1. BaSrHfSnO6 (F-43m): an estimate of Eu²⁺'s light (r2SCAN+U ΔSCF and a learned potential's force constants, scaled to measurement) estimated Eu²⁺ 5d–4f emission energy 3.44 eV
2. Sr-åkermanite (Sr2MgSi2O7) (P-421m): an estimate of Eu²⁺'s light (r2SCAN+U ΔSCF and a learned potential's force constants, scaled to measurement) estimated Eu²⁺ 5d–4f emission energy 2.50 eV